Calculated properties

HSE06 hybrid DFT predicts that Na2AgPdBr6 [P1] has a largest sphere-integrated Pd moment magnitude of 0.60 Bohr magnetons and a largest sphere-integrated Br moment magnitude of 0.10 Bohr magnetons.

HSE06 hybrid DFT gives CeAm2O4 [Pbam] a largest sphere-integrated Am moment magnitude of 5.72 Bohr magnetons and a largest sphere-integrated Ce moment magnitude of 0.94 Bohr magnetons.

HSE06 hybrid DFT gives KPdCr2O8 [P-3] a largest sphere-integrated Pd moment magnitude of 0.55 Bohr magnetons.

HSE06 hybrid DFT gives Ac2NbVO6 [R-3] a largest sphere-integrated V moment magnitude of 2.12 Bohr magnetons and a largest sphere-integrated Nb moment magnitude of 0.39 Bohr magnetons.

HSE06 hybrid DFT gives C20H36Cl2CuN12O8 [P-1] a largest sphere-integrated Cu moment magnitude of 0.69 Bohr magnetons.

HSE06 hybrid DFT gives K4Mn3Cl10 [I4/mmm] a largest sphere-integrated Mn moment magnitude of 4.44 Bohr magnetons.

HSE06 hybrid DFT predicts that strontium manganite [C2/c] has a largest sphere-integrated Mn moment magnitude of 2.56 Bohr magnetons. Experimentally, SrMnO3 (cubic perovskite, Pm-3m) has an ordered moment of 2.6 μB (for Mn).

HSE06 hybrid DFT predicts that sodium ferrate [Cmcm] has a largest sphere-integrated Fe moment magnitude of 1.44 Bohr magnetons.

HSE06 hybrid DFT gives Rb2TiOs3O12 [C2] a largest sphere-integrated Os moment magnitude of 1.13 Bohr magnetons and a largest sphere-integrated O moment magnitude of 0.15 Bohr magnetons.

HSE06 hybrid DFT predicts that LaNiF5 [C2/c] has a largest sphere-integrated Ni moment magnitude of 1.75 Bohr magnetons.

HSE06 hybrid DFT gives Cu3Al2(SeO3)6 [P21/c] a largest sphere-integrated Cu moment magnitude of 0.77 Bohr magnetons and a largest sphere-integrated O moment magnitude of 0.11 Bohr magnetons.

HSE06 hybrid DFT gives PbAc2CoO6 [P21/c] a largest sphere-integrated Co moment magnitude of 2.62 Bohr magnetons.

HSE06 hybrid DFT predicts that Mn3Cr3Te2O16 [P1] has a largest sphere-integrated Mn moment magnitude of 3.29 Bohr magnetons and a largest sphere-integrated Cr moment magnitude of 2.43 Bohr magnetons.

HSE06 hybrid DFT gives Rb6ThF12 [R-3] a largest sphere-integrated F moment magnitude of 0.34 Bohr magnetons.

HSE06 hybrid DFT predicts that K2BaMnV2O8 [P-3m1] has a largest sphere-integrated Mn moment magnitude of 4.25 Bohr magnetons.

HSE06 hybrid DFT predicts that nickel manganite [Fdd2] has a largest sphere-integrated Mn moment magnitude of 3.31 Bohr magnetons and a largest sphere-integrated Ni moment magnitude of 1.69 Bohr magnetons.

HSE06 hybrid DFT predicts that FeGe(BO3)2 [P-1] has a largest sphere-integrated Fe moment magnitude of 3.53 Bohr magnetons.

HSE06 hybrid DFT predicts that C12H10Cu2N4O8 [P21/c] has a largest sphere-integrated Cu moment magnitude of 0.74 Bohr magnetons.

HSE06 hybrid DFT gives Li2Mn3SbO8 [C2/m] a largest sphere-integrated Mn moment magnitude of 3.37 Bohr magnetons and a largest sphere-integrated O moment magnitude of 0.11 Bohr magnetons.

HSE06 hybrid DFT gives Ac2BiIrO8 [P-1] a largest sphere-integrated Ir moment magnitude of 0.88 Bohr magnetons and a largest sphere-integrated O moment magnitude of 0.22 Bohr magnetons.

HSE06 hybrid DFT gives LiAl2Br8 [C2/m] a largest sphere-integrated Br moment magnitude of 0.17 Bohr magnetons.

HSE06 hybrid DFT gives NiAu2InO6 [C2/c] a largest sphere-integrated Ni moment magnitude of 0.93 Bohr magnetons.

HSE06 hybrid DFT predicts that NiSn2F6 [C2/c] has a largest sphere-integrated Ni moment magnitude of 1.76 Bohr magnetons.

HSE06 hybrid DFT gives TiVF6 [R-3] a largest sphere-integrated V moment magnitude of 2.16 Bohr magnetons and a largest sphere-integrated Ti moment magnitude of 0.13 Bohr magnetons.